Simulation summary

amorphous HfO2 with 6.7 OH per nm², reaction O-H* + HfCl4 → O-HfCl3* + HCl at a full inhibitor layer of 1,2-ethanedithiol (bound by ethanedithiol + OH* → C2H5S2* + H2O; 3.3 per nm²), less one molecule per cell,, 1.19 nm² cell, gas at 10 Pa by transition-state theory on optB88-vdW//r2SCAN+rVV10 (remark: not checked against measurements; an unconfirmed saddle; one patch of a glass that a learned potential made; with estimated vibrations) → log10 of the site-normalised net rate (s⁻¹) at 150 °C, parallel reactions not considered 2.5, log10 of the site-normalised net rate (s⁻¹) at 250 °C, parallel reactions not considered 3.6, log10 of the site-normalised net rate (s⁻¹) at 350 °C, parallel reactions not considered 3.1
(111) face of TiN with a complete fluorine adlayer in the bulk-continuation nitrogen sites, reaction MoOCl4 → MoCl4* + O* (in which further bonds part too), 0.93 nm² supercell, gas pressure 10 Pa by transition-state theory on r2SCAN+rVV10 (remark: this method missed its lab check on sticking probabilities; a structure isn't fully relaxed; includes a rearrangement of the surface; its electronic state is in doubt; other bonds change too; the path was followed in a higher electronic state; the saddle may be that of another motion) → log10 of the site-normalised net rate (s⁻¹) at 150 °C, parallel reactions not considered 4.2, log10 of the site-normalised net rate (s⁻¹) at 250 °C, parallel reactions not considered 4.2, log10 of the site-normalised net rate (s⁻¹) at 350 °C, parallel reactions not considered 4.1, log10 of the site-normalised net rate (s⁻¹) at 450 °C, parallel reactions not considered 4.1
clean (110) surface of tungsten, reaction HfCp(NMe2)3 → C11H22HfN3* + H* (by C-H scission; HfCp(NMe2)3 = (cyclopentadienyl)tris(dimethylamido)hafnium) at a full inhibitor layer of (dimethylamino)dimethyl(octyl)silane (bound by SiMe2(nOct)(NMe2) → SiC11H26N* + CH3*; 1.3 per nm²), 1.48 nm² supercell, gas pressure 10 Pa by transition-state theory on rev-vdW-DF2//r2SCAN+rVV10 (remark: not checked against measurements; an unconfirmed saddle; assumes that the H is carried off; with estimated vibrations) → log10 of the site-normalised net rate (s⁻¹) at 150 °C, parallel reactions not considered -10.9, log10 of the site-normalised net rate (s⁻¹) at 250 °C, parallel reactions not considered -10.2, log10 of the site-normalised net rate (s⁻¹) at 350 °C, parallel reactions not considered -9.7
clean (0001) surface of cobalt, reaction Si(nPr)(OMe)3 → C6H15O3Si* + H* (by C-H scission; Si(nPr)(OMe)3 = trimethoxy(propyl)silane), 1.47 nm² supercell, gas pressure 10 Pa by transition-state theory on r2SCAN+rVV10 (remark: this method missed its lab check on sticking probabilities; assumes that the H is carried off) → log10 of the site-normalised net rate (s⁻¹) at 150 °C, parallel reactions not considered 4.0, log10 of the site-normalised net rate (s⁻¹) at 250 °C, parallel reactions not considered 3.8, log10 of the site-normalised net rate (s⁻¹) at 350 °C, parallel reactions not considered 2.8, log10 of the site-normalised net rate (s⁻¹) at 450 °C, parallel reactions not considered 2.0
methylated a-SiO2 representing SiOCH, with surface densities of 2.8 nm⁻² for Si-CH3 and 1.4 nm⁻² for OH, reaction O-H* + Ru(EtCp)(dmpd) → O-Ru(EtCp)* + Hdmpd (Ru(EtCp)(dmpd) = (2,4-dimethylpentadienyl)(ethylcyclopentadienyl)ruthenium) at a full inhibitor layer of butylphosphonic acid (bound by BuPO3H2 + OH* → PC4H10O3* + H2O; 0.7 per nm²), 1.45 nm² supercell, gas pressure 10 Pa by transition-state theory on rev-vdW-DF2//r2SCAN+rVV10 (remark: not checked against measurements; from a constrained structure, not a true saddle; one patch of a glass that a learned potential made; the slab may have a lower form; the top may be a constrained point on the way into the layer; with estimated vibrations) → log10 of the site-normalised net rate (s⁻¹) at 150 °C, parallel reactions not considered -17.7, log10 of the site-normalised net rate (s⁻¹) at 250 °C, parallel reactions not considered -14.5, log10 of the site-normalised net rate (s⁻¹) at 350 °C, parallel reactions not considered -12.4
amorphous MoO3 with 4.1 OH/nm² (model of the native oxide on Mo), reaction O-H* + Ru(EtCp)(NC4H4) → O-Ru(NC4H4)* + EtCpH (Ru(EtCp)(NC4H4) = (ethylcyclopentadienyl)(pyrrolyl)ruthenium), 1.46 nm² supercell, gas pressure 10 Pa by transition-state theory on r2SCAN+rVV10 (remark: this method missed its lab check on sticking probabilities; one patch of a glass that a learned potential made) → log10 of the site-normalised net rate (s⁻¹) at 150 °C, parallel reactions not considered -6.1, log10 of the site-normalised net rate (s⁻¹) at 250 °C, parallel reactions not considered -3.1, log10 of the site-normalised net rate (s⁻¹) at 350 °C, parallel reactions not considered -2.7, log10 of the site-normalised net rate (s⁻¹) at 450 °C, parallel reactions not considered -2.5
clean (0001) surface of ruthenium, reaction [C4H7O]* + MoO2Cl2 → Cl* + [C4H7O]MoO2Cl* at a full inhibitor layer of butanal (bound by butanal → C4H7O* + ½ H2; 3.8 per nm²), 1.57 nm² supercell, gas pressure 10 Pa by transition-state theory on rev-vdW-DF2//r2SCAN+rVV10 (remark: not checked against measurements; from a constrained structure, not a true saddle; the product can fall back, so it assumes a further step that takes 1 s; with estimated vibrations) → log10 of the site-normalised net rate (s⁻¹) at 250 °C, parallel reactions not considered 1.1, log10 of the site-normalised net rate (s⁻¹) at 400 °C, parallel reactions not considered -2.1, log10 of the site-normalised net rate (s⁻¹) at 550 °C, parallel reactions not considered -4.2
W native oxide, modeled as a-WO3 with 4.1 OH/nm², reaction O-H* + Ru(EtCp)(dmpd) → O-Ru(EtCp)* + Hdmpd (Ru(EtCp)(dmpd) = (2,4-dimethylpentadienyl)(ethylcyclopentadienyl)ruthenium), 1.46 nm² supercell, gas pressure 10 Pa by transition-state theory on rev-vdW-DF2//r2SCAN+rVV10 (remark: this method missed its lab check on sticking probabilities; a lower path may exist; one patch of a glass that a learned potential made; the saddle may be that of another motion) → log10 of the site-normalised net rate (s⁻¹) at 150 °C, parallel reactions not considered 2.3, log10 of the site-normalised net rate (s⁻¹) at 250 °C, parallel reactions not considered 2.8, log10 of the site-normalised net rate (s⁻¹) at 350 °C, parallel reactions not considered 2.7, log10 of the site-normalised net rate (s⁻¹) at 450 °C, parallel reactions not considered 2.3